AgMg$_2$AlTe$_4$ (I$\bar{4}$2m, No. 121) by r²SCANh -> optical dielectric constant 5.79, lowest zone-centre optical mode frequency 41 cm-1, maximum zone-center phonon frequency with LO-TO splitting 327 cm-1
Na$_2$Zr(OH)$_6$ (R3, No. 146) by r²SCAN -> optical dielectric constant 2.70
BaSnSi3O9 (P-6c2) by r²SCANh -> optical dielectric constant 2.69, lowest zone-centre optical mode frequency 64 cm-1, maximum zone-center phonon frequency with LO-TO splitting 1140 cm-1
sodium tetrafluoroaurate (I4/mcm, No. 140) by PBE0 -> optical dielectric constant 2.29, lowest zone-centre optical mode frequency 51 cm-1, maximum zone-center phonon frequency with LO-TO splitting 639 cm-1
zircon-type yttrium orthovanadate by PBE0 -> optical dielectric constant 3.73, lowest zone-centre optical mode frequency 105 cm-1, maximum zone-center phonon frequency with LO-TO splitting 992 cm-1
Ba$_2$Co$_2$AlF$_{11}$ (P3$_2$, No. 145) by HSE06, on the structure from r²SCAN+U -> optical dielectric constant 2.28
cubic CaSiO3 perovskite (Pm-3m) by r²SCAN0 -> optical dielectric constant 3.30, lowest zone-centre optical mode frequency 247 cm-1, maximum zone-center phonon frequency with LO-TO splitting 935 cm-1
barium orthogermanate (I4/mmm, No. 139) by r²SCAN0 -> optical dielectric constant 3.74, lowest zone-centre optical mode frequency 108 cm-1, maximum zone-center phonon frequency with LO-TO splitting 670 cm-1
CuAu-ordered In$_{0.5}$Al$_{0.5}$As by HSEsol -> optical dielectric constant 9.53, lowest zone-centre optical mode frequency 76 cm-1, maximum zone-center phonon frequency with LO-TO splitting 377 cm-1
K$_3$B$_5$O$_8$(OH)$_2$ (C2, No. 5) by r²SCANh -> optical dielectric constant 2.29, lowest zone-centre optical mode frequency 24 cm-1, maximum zone-center phonon frequency with LO-TO splitting 3788 cm-1
Ba$_5$Mo$_2$N$_7$ (P$\bar{1}$, No. 2) by r²SCAN -> optical dielectric constant 5.91, lowest zone-centre optical mode frequency 56 cm-1, maximum zone-center phonon frequency with LO-TO splitting 842 cm-1, lowest polar phonon frequency 60 cm-1, static birefringence Δn(0) 0.651
monoclinic HfO2 (P21/c) by PBE0 -> optical dielectric constant 4.25, lowest zone-centre optical mode frequency 112 cm-1, maximum zone-center phonon frequency with LO-TO splitting 810 cm-1; vs experiment: HfO2 (phase not stated): electronic permittivity 4 (refractive index squared)
Ca$_3$InN$_3$ (P6$_3$/m, No. 176) by r²SCAN -> optical dielectric constant 6.66, lowest zone-centre optical mode frequency 71 cm-1, maximum zone-center phonon frequency with LO-TO splitting 621 cm-1, lowest polar phonon frequency 168 cm-1, static birefringence Δn(0) 0.272
HoAgS$_2$ (P4$_3$2$_1$2, No. 96) by r²SCANh -> optical dielectric constant 6.17, lowest zone-centre optical mode frequency 18 cm-1, maximum zone-center phonon frequency with LO-TO splitting 338 cm-1
La$_4$Ti$_5$Te$_3$O$_{24}$ (P1, No. 1) by r²SCANh -> optical dielectric constant 4.25, lowest zone-centre optical mode frequency 57 cm-1, maximum zone-center phonon frequency with LO-TO splitting 833 cm-1
Sr$_3$GeO$_5$ (P4/ncc, No. 130) by r²SCAN0 -> optical dielectric constant 3.06, lowest zone-centre optical mode frequency 48 cm-1, maximum zone-center phonon frequency with LO-TO splitting 840 cm-1